Calculated properties

At the rev-vdW-DF2 level, MoReS4 (space group P-6m2) shows a DOS near EF (about ±0.2 eV) of 0.617 states/eV per atom.
According to PET-OMat-S (machine-learned potential), TiSi (space group Cmmm) has a mean atomic volume of 15 Å^3/atom.